Calculated properties

otherwise clean Si(001)-2×1, reaction GeH2* → Ge* + H2(g) (elimination from an adsorbed fragment; the group's H leaves with one of its own H atoms) bridging the two atoms of one dimer (Si and Si), 2.36 nm² cell / r2SCAN+rVV10 / zero-point energy correction to the reaction energy to the separated products: -0.14 eV